DFT results

bare Ru(0001), C atom (in CH2O; bonded to 2 H and O, and to Ru of the surface) of the adsorbed product of the step OMe* → H2C=O* + H* (earlier: OMe is adsorbed alone), coverage 0.99 per nm² / r2SCAN on r2SCAN+rVV10 geometries (remark: the product may have lower forms) / Bader effective charge of carbon in the ground state 0.35 e / Q<sub>Bader</sub> of C (final state, incl. core-hole charge) -0.56 e / screening electrons gained by the adsorbate with the core hole (Bader count, which overstates charge transfer) 0.79
α-cristobalite SiO<sub>2</sub>(101) slab terminated by 2.4 Me3SiO and 2.4 OH groups per nm² of surface, C atom (in C2H6N; bonded to 3 H and N; C-N 1.47 Å; one of 2 alike) of reacted Sn(NMe2)4 (split into C4H12N2Sn (with no bond to the surface), C2H6N (on Si) and C3H9N (with CH3 from the slab, with no bond to the surface)), coverage 0.61 per nm² / r2SCAN on r2SCAN+rVV10 geometries (remark: one of several forms of this termination; other products may be lower) / Bader effective charge of carbon in the ground state 0.31 e / Q<sub>Bader</sub> of C (final state, incl. core-hole charge) -0.78 e / screening electrons gained by the adsorbate with the core hole (Bader count, which overstates charge transfer) 0.15 / range of initial-state C 1s core-level shifts among like atoms (max − min) 0.24 eV